First-principles data

crystal, case, theory, remark, result
"Si0.5Ge0.5(100)-(2×1), with one H on each dimer atom", "etch step (*Ge)GeH3 + H(g) → *Ge• + GeH4(g) (H• breaking the last Ge-Ge back bond; once the site has reacted with 2 H2), 1.22 nm² cell", RPBE//r²SCAN+rVV10, not checked against measurements; one random arrangement of the alloy, "energy change of reaction, separated reactants to products after desorption -2.01 eV"
reaction Hf(HN(CH3)2)N* → HfN* + HN(CH3)2* on Hf/N-terminated HfN(100), -, rev-vdW-DF2, this method puts whole depositions too far uphill; the program warned about an electronic state, "surface reaction energy ΔE, each adsorbate in its own cell 0.07 eV"
the reaction Ir(CH3NC(CH2)NCH3)(CO)2* → Ir(CO)2* + CH3NC(CH2)NCH3* on Si-terminated IrSi(011) (axes b < a < c), -, rev-vdW-DF2, this method puts whole depositions too far uphill, "surface reaction energy ΔE, each adsorbate in its own cell -0.37 eV"
"β-Ga2O3(010), hydroxylated, terminal OH 5.8 nm⁻², bridging OH 5.8 nm⁻²", "reaction O-H* + ZnCl2 → O-ZnCl* + HCl (first ligand exchange), surface cell area 1.37 nm²", RPBE//r²SCAN+rVV10, not checked against measurements, "energy change on going from the separated reactants to the separated products -0.01 eV; reaction energy from separated reactants to adsorbed products, before desorption -0.15 eV; desorption energy of the gaseous product 0.14 eV"
dissociation of adsorbed CH2N into adsorbed HCN and H on Ru(0001), -, r²SCAN+rVV10//rev-vdW-DF2, not checked against measurements, "surface reaction energy ΔE, each adsorbate in its own cell 0.05 eV"
amorphous HfO2 with 6.7×10¹⁴ OH/cm², "reaction O-H* + HfCl4 → O-HfCl3* + HCl at a full inhibitor layer of 2,2,6,6-tetramethyl-3,5-heptanedione (enol) (bound by Hthd + OH* → C11H19O2* + H2O; 1.7 per nm²), 1.19 nm² surface unit cell", optB88-vdW//r²SCAN+rVV10, "not checked against measurements; a surface atom is drawn up, over an unknown barrier; one patch of a glass that a learned potential made", ΔE_r for non-interacting reactants going to non-interacting products 0.60 eV
"SiOCH, modeled as methylated amorphous SiO2 with 2.8 Si-CH3 and 1.4 OH per nm²", "reaction O-H* + Ru(C6H6)(chd) → O-Ru(chd)(C6H6·H)* (Ru(C6H6)(chd) = (benzene)(1,3-cyclohexadiene)ruthenium), 1.45 nm² surface unit cell", HSE06-D3(BJ)//r²SCAN+rVV10, not checked against measurements; one patch of a glass that a learned potential made; the slab may have a lower form, adsorbed-product state energy with respect to the isolated reactants 0.05 eV
Mo(CO)2* fragmentation step giving Mo(CO)* + CO* on an Mo(111) slab, -, rev-vdW-DF2, this method puts whole depositions too far uphill, "surface reaction energy ΔE, each adsorbate in its own cell 0.11 eV"
elementary step BO* → B* + O* on the Ni-terminated (100) surface of δ-phase Ni2Si in the b < a < c axis setting, -, r²SCAN+rVV10//rev-vdW-DF2, not checked against measurements, "surface reaction energy ΔE, each adsorbate in its own cell 1.40 eV"
reaction Al(CH3CH(CH2)CH3)(N(CH3)2)* → Al(N(CH3)2)* + CH3CH(CH2)CH3* on Al-terminated Al3Ta(110), -, rev-vdW-DF2, this method puts whole depositions too far uphill, "surface reaction energy ΔE, each adsorbate in its own cell 0.83 eV"
the reaction Ti(CH3CH(CH2)CH3)Br3* → TiBr3* + CH3CH(CH2)CH3* on Al-terminated γ-TiAl(110), -, rev-vdW-DF2, this method puts whole depositions too far uphill, "surface reaction energy ΔE, each adsorbate in its own cell 0.22 eV"
decomposition of adsorbed CHCC to adsorbed CH and adsorbed C2 on Al/Ir-terminated IrAl(110), -, r²SCAN+rVV10//rev-vdW-DF2, not checked against measurements, "surface reaction energy ΔE, each adsorbate in its own cell -0.42 eV"